Computed values

Formula; Symmetry; System; Method; Remark; Result
hexagonal BiPdHf; P-62m, hexagonal; -; GGA-PBEsol; -; D(E) averaged from about 0.2 eV below to about 0.2 eV above E_F 0.751 states/eV per atom
orthorhombic Pt8Ir4AlTaTi2; Fmm2, orthorhombic; -; MACE-MPA-0 (machine-learned potential); -; mean atomic volume 15 Å³/atom
CaCu2S2; P-3m1; -; LDA+U; -; theoretical energy gap 1.4 eV
rhombohedral ReCaF6; R-3, rhombohedral; -1.6% uniaxial strain parallel to [0001]; HSE; doubtful: the cell may not be fully relaxed; "strong-absorption edge at α = 10 × 10⁴ cm⁻¹ 8.137 eV; power reflection coefficient at 589 nm 3.038 %; n at 589 nm 1.422; n at 193 nm 1.538; k (193 nm) 0.016"
tetragonal Ir2Nb3; P4/mmm, tetragonal; cell parameters taken from V3Ir2; SOGGA11; doubtful; D(E) averaged from about 0.2 eV below to about 0.2 eV above E_F 0.802 states/eV per atom
hexagonal CaBaNH; P63mc, hexagonal; -; r²SCAN; -; 50th-percentile optical transition energy 4.847 eV
ZnPbSi4N2; P-6m2; on the lattice of ZnPbGe4N2; rev-vdW-DF2; -; theoretical energy gap 0.0 eV
monoclinic Ti3SrO7; P21/m, monoclinic; -1% uniaxial strain parallel to [100]; r²SCAN; -; theoretical lowest direct bandgap 3.181 eV